DFT results

formula  space group  case  functional  remark  result
a-Ga-Zn-O (cation ratio Ga:Zn = 1:1)  -  O atom (neighbours Ga at 1.81 Å (which has 4 O), Zn at 1.87 Å (3 O), Zn at 1.93 Å (4 O); 3.08 Å from the defect) at an O vacancy (charge +2; the missing O was bonded to 3 Ga; nearest metals Ga at 1.8 Å, Ga at 2.2 Å, Ga at 2.5 Å, Zn at 2.9 Å and Zn at 3.8 Å)  LAK with a full core hole on r²SCAN geometries  such values missed their lab check; a learned potential made the glass; includes a lasting rearrangement of the glass  O K-edge NEXAFS onset shift referenced to the same atom without the defect -0.10 eV; O K-edge absorption centroid shift relative to the same atom without the defect 0.10 eV
amorphous mixed oxide of indium, gallium and zinc in the atomic proportions 1:1:2  -  Zn atom (bonded to 4 O; 2.85 Å from the defect) at an O vacancy with one H 2.2 Å away (charge -1; as H on metal; the missing O was bonded to 2 Ga and 1 Zn; the metals nearest to the vacant site are Ga at 1.6 Å, Zn at 1.7 Å, Ga at 2.7 Å, Zn at 3.1 Å and Zn at 3.2 Å)  LAK on r²SCAN geometries  such values missed their lab check; a learned potential made the glass; metals trap two of the electrons, and in HSE06 such forms are almost never as stable as charge +1; includes a lasting rearrangement of the glass  ⁶⁷Zn NQCC (C_Q) -25.0 MHz
the reaction (CH3)2NNH2* → CH3N(CH2)NH2* + H* on Ir(111) precovered with 2.5 Me-amd per nm²  -  1.61 nm² cell, Me-amd: N,N'-dimethylacetamidinate  r²SCAN+rVV10//rev-vdW-DF2  the same calculation in rev-vdW-DF2 missed its lab check on clean surfaces' barriers  transition-state energy relative to the adsorbed reactant 0.71 eV
intermetallic RhAl  Pm-3m  copper diffusion via vacancies, on Al's site, paired with a vacancy of Al  RPBE on r²SCAN geometries  not checked against measurements  impurity–vacancy binding energy (positive if attractive) -0.14 eV
amorphous InGaZnO4 with 6.9 OH per nm²  -  C atom (in C12H33N4Zr; bonded to 3 H and C; one of 4 alike) of reacted Zr(NEtMe)4 (turned into C12H33N4Zr (with H from the slab, on Ga and O)), coverage 0.43 per nm²  r²SCAN ΔSCF on r²SCAN+rVV10 geometries  not checked against measurements; one small patch, and a learned potential made the glass; the surface is metastable, as it has a lower form; other products may be lower  C 1s core-level shift (CLS) relative to C bonded to 3 H and C in gas-phase Zr(NEtMe)4 -0.53 eV; initial-state part of the C 1s shift (relative to C bonded to 3 H and C in gaseous Zr(NEtMe)4) 0.17 eV; final-state (screening) part of the C 1s shift (relative to C bonded to 3 H and C in gaseous Zr(NEtMe)4) -0.70 eV
Al(100) + 6.3 N/nm² (adsorbed on the bare surface)  -  removal of one surface atom as Al(g), 1.27 nm² cell  RPBE//r²SCAN+rVV10  not checked against measurements; a rebuilt layer, which a real surface needn't reach; an upper bound  E_removal (easiest site found, any ligands from the surface) 3.52 eV
clean Mo(110) surface  -  N atom (bonded to H, C and Si, and to Mo of the surface; one of 2 alike) of intact adsorbed SiH2(NHtBu)2, coverage 0.65 per nm²  PBEsol ΔSCF on r²SCAN+rVV10 geometries  its lab check passed, but had no case like this; at best metastable, as a reacted form is lower  N 1s binding energy (referenced to the Fermi level, calibrated to one measured line) 398.87 eV
reaction ZrCpCl3* + H* → ZrCl3* + CpH* on Al-terminated D023-ZrAl3(110)  -  -  rev-vdW-DF2  this method missed its lab check; only an estimate, as no saddle converged  reaction barrier referenced to the separately adsorbed reactants 1.89 eV
V2AlC (vanadium aluminum carbide)  P63/mmc  bound N–vacancy pair, with the vacancy on the Al site,, N next to 2 Al and 2 V, including the vacancy's formation, N taken from N2 gas, removed Al referred to the pure element  r²SCAN+rVV10 on rescaled r²SCAN geometries  not checked against measurements  dissolution energy neglecting zero-point vibrations 1.98 eV; zero-point-corrected dissolution energy (zero-point term from r²SCAN) 2.00 eV
tetragonal BaTiO3  P4mm  Ca on Ti's site  HSE06  the perfect host is probably unstable at 0 K  distance between Ca and its nearest neighbor O in the 0 charge state 2.20 Å; off-center distance of the Ca dopant, charge state 0 0.19 Å; distance between Ca and its nearest neighbor O in the -2 charge state 2.20 Å; off-center distance of the Ca dopant, charge state -2 0.09 Å
WSe2 (tungsten selenide)  -  primary knock-on tungsten atom, 2H polytype, bonded to 6 Se, 150-atom cell at 0 K, at r2SCAN+rVV10's lattice, kicked along [-1 0.5 0.5 0.29], 24° from pointing at a bonded neighbour, on a line that passes 1.0 Å from the Se atom 2.3 Å ahead, one trajectory after a recoil of 35.7 eV  r²SCAN molecular dynamics  -  kinetic energy of the primary knock-on atom at 95.71 fs 3.65 eV; kinetic energy of the primary knock-on atom at 144.13 fs 2.15 eV; kinetic energy of the primary knock-on atom at 210.34 fs 0.32 eV; kinetic energy of the primary knock-on atom at 314.38 fs 0.86 eV; kinetic energy of the primary knock-on atom at 471.88 fs 0.70 eV; kinetic energy of the primary knock-on atom at 704.38 fs 0.25 eV
NH2 on OCH3-functionalized α-cristobalite SiO2(101) (4.9 OCH3 per nm²)  -  coverage 0.61 per nm², intact  r²SCAN+rVV10  at best metastable, as a reacted form is lower in r2SCAN+rVV10  surface preparation energy (distortion to the adsorption geometry) 0.04 eV; molecular deformation energy on adsorption 0.01 eV; interaction energy of adsorbate and substrate frozen in their adsorbed geometries -0.38 eV; ΔEc,nl on adsorption (nonlocal dispersion term) -0.11 eV; ΔZPE of adsorption 0.07 eV; highest harmonic wavenumber of the adsorbate 3424 1/cm
gas-phase reaction Rh(EtCp)(CO)2 + NH2 ⟶ Rh(cyclo[C(CH2CH2)CHCHCHCH])(CO)2 + NH3, an abstraction  -  -  PBE0-D3(BJ)//ωB97X-D3(BJ)  the same calculation in ωB97M-V missed its lab check on transition metals' reaction enthalpies  enthalpy of reaction at 298 K -25.8 kJ/mol
amorphous mixed oxide of indium, gallium and zinc in the atomic proportions 2:1:2  -  Ga atom (bonded to 4 O; to 5 O without the defect; 2.32 Å from the defect) at an O vacancy holding one H (charge +1; as H on metal; the missing O was bonded to 1 Ga and 3 Zn; nearest metals Zn at 2.0 Å, Zn at 2.2 Å, Ga at 2.3 Å, Zn at 2.7 Å and Zn at 3.3 Å)  r²SCAN  such values missed their lab check; a learned potential made the glass  C_Q(⁷¹Ga) 35.1 MHz; asymmetry parameter η of the electric field gradient tensor 0.56
beta-ZrF4 (100)  -  reaction Zr* + F* + Hacnac(g) → Zr(acnac)* + HF(g) (acnac = 4-iminopent-2-en-2-olate) at a top Zr atom (originally bonded to 6 F), 1.54 nm² cell  r²SCAN+rVV10  not checked against measurements  ligand uptake energy (negative = exothermic) -1.01 eV
Nb(110) + 19.6 F/nm² (adsorbed on the bare surface)  -  reaction 1/2 F2(g) → F(surface), 0.92 nm² cell  r²SCAN+rVV10  this method missed its lab check; a rebuilt layer, which a real surface needn't reach  cumulative average reaction energy up to this coverage, starting from zero -4.66 eV; average reaction energy from 13.0 per nm² to this coverage -3.70 eV
amorphous Ga-Zn oxide (Ga:Zn = 1:2)  -  Zn atom (bonded to 4 O at 1.97 to 2.00 Å), defect-free, quenched sample 6  r²SCAN with semicore states  such values missed their lab check; a learned potential made the glass  ⁶⁷Zn NQCC (C_Q) -14.2 MHz
Ru  P63/mmc  pair of substitutional Al and Ti atoms on the Ru sublattice, 96-site supercell, 3.77 Å apart, on lattice sites 3.79 Å apart, sharing 4 host neighbours  r²SCAN  -  shortest Ti-Ru interatomic distance 2.66 Å; off-centre shift of titanium relative to its lattice site 0.00 Å
Ni2Al3  P-3m1  free-standing 0.61 nm diameter [10-10] nanowire, 15 atoms per repeat, as Al9Ni6  r²SCAN  -  broken-bond fraction of the ideal bulk-truncated structure (bulk bonds ≤ 2.91 Å) 35 %; ratio of undercoordinated to total atoms Nuc/N_tot for the ideal bulk truncation 93 %
aqueous [Au(C2H4NO2)(OH)(H2O)]⁺  -  square planar, singlet, ligand bound by 1 amine N and 1 carboxyl O; ligand, in any protonation state: glycinate  B3LYP-D4/C-PCM with no outer waters  -  O–H distance for the bond involving the most positive hydrogen atom 0.977 Å; E_ZPE 291.0 kJ/mol; CN(Au) 4
the reaction Al(N(CH3)2)I* → Al(N(CH3)2)* + I* on Al/Cu-terminated η2-CuAl(001) (axes b < c < a)  -  -  r²SCAN+rVV10//rev-vdW-DF2  the same calculation in rev-vdW-DF2 missed its lab check  transition-state energy relative to the adsorbed reactant 0.50 eV
fourth intermediate in the aqueous cleavage of the Si-H bond of SiH2(NH2)-H (a cluster model of hydrogen-rich nitride or polysilazane) by OH⁻  -  3 further explicit waters, etchant at 1 mol/L, associative path; at this point: with the bond broken and a new group on the center  ωB97M-V/SMD//B3LYP-D4  -  q_IAO(central Si) 1.34 e; net atomic charge of the leaving H from IAO population analysis -0.58 e
clean Au(111) surface  -  band of the antisymmetric C-H stretch of CH3 bonded to Si (6 modes per cell) at the reacting site after the step SiMe3(NMe2) → SiMe3* + NMe2*, 1.2 nm² cell  GGA-PBEsol  the real surface's full reconstruction is left out; the product may have lower forms  avg. bond length (stretching bonds) 1.104 Å
amorphous mixed oxide of indium, gallium and zinc in the atomic proportions 1:4:1  -  O atom (bonded to 3 Ga; 3.80 Å from the defect) at an O vacancy (charge 0; the missing O was bonded to 1 In and 3 Ga; nearest metals Ga at 1.5 Å, Ga at 2.0 Å, Ga at 2.4 Å, In at 2.5 Å and Ga at 3.2 Å)  r²SCAN  such values missed their lab check; a learned potential made the glass  oxygen-17 quadrupolar coupling C_Q 4.40 MHz; asymmetry parameter η of the electric field gradient tensor 0.83
SiMe3(NMe2) adsorbed on β-Si3N4(0001) with 6.0 Si-H and 6.0 NH per nm²  -  coverage 0.67 per nm², intact  r²SCAN+rVV10  -  surface preparation energy (distortion to the adsorption geometry) 0.01 eV; molecular deformation energy on adsorption 0.03 eV; interaction energy of adsorbate and substrate frozen in their adsorbed geometries -0.61 eV; ΔEc,nl on adsorption (nonlocal dispersion term) -0.39 eV
surface-fluorinated monoclinic HfO2(-111) (F coverage: 18.3 atoms/nm²)  -  reaction Hf(NMe2)3* + F* + HNMe2(g) → Hf(NMe2)4* + HF(g) at a top Hf atom (originally bonded to 6 F; already out on the surface, 6.3 Å from its lattice site), in a rebuilt form of the surface, 1.31 nm² cell  r²SCAN+rVV10  not checked against measurements; includes a rearrangement of the surface; the surface has many rebuilt forms, and lower ones may exist; the surface is metastable, as it has a lower form  ligand uptake energy (negative = exothermic) 0.74 eV
gaseous Pt(MeCp)HMe2⁻  -  doublet, rearranged, anion of: hydridodimethyl(methylcyclopentadienyl)platinum  ωB97X-D3(BJ)  -  zero-point vibrational energy (ZPVE) 5.159 eV
Ni_Mo with adjacent adsorbed H in monolayer 2H-MoS2 without substrate  -  -  dielectric-dependent range-separated hybrid r²SCAN  -  most stable charge state for EF at midgap 0.00 e; most positive stable charge state 1 e; lowest stable charge state -1 e
Bi_Ta in a-Ru50Ta50  -  mean over sites  r²SCAN  not checked against measurements; a learned potential made the glass; only 2 sites gave a value  E_sub (vs. bulk Bi and bulk Ta) 1.93 eV
wet-etch step in which HCl in water breaks the Sn-O bond of the SnO2 cluster model Sn(OH)2F-OSn(OH)3  -  3 further explicit waters, etchant at 1 mol/L, its parts already together, a path on which the metal first binds the new group  ωB97M-V/C-PCM//B3LYP-D4  this method missed its lab check; the metal has fewer neighbors than in many solids, so may react far more easily than its film; the metal may hold too few waters; ωB97M-V's barriers on metals are below measured ones; forms with a further bridge, which can be much lower, were left out  effective activation Gibbs energy at 25 °C (maximum rise above the lowest preceding minimum, reactants included) 51.3 kJ/mol; log₁₀(k_TST/s⁻¹) per bond (25 °C, [preassociated etchant] = 1 M) 3.8
Ni  Fm-3m  free-standing 0.47 nm diameter [111] nanowire, 10 atoms per repeat  GGA-PBEsol  a lower magnetic state may have been missed  electronic density of states at the Fermi energy, N(EF) 1.58 states/(eV atom)
wet-chemical oxidation of the Si-Si bond in the silicon model cluster SiH3-SiH3 by aqueous H2O2  -  1 further explicit water, etchant at 1 mol/L, one-step oxidation  LC-ωPBE-D3(BJ)/SMD//B3LYP-D4  this method missed its lab check  effective activation Gibbs energy at 25 °C (maximum rise above the lowest preceding minimum, reactants included) 150.0 kJ/mol; log10 of the Eyring rate constant per bond (s⁻¹) at 25 °C and 1 M etchant -13.5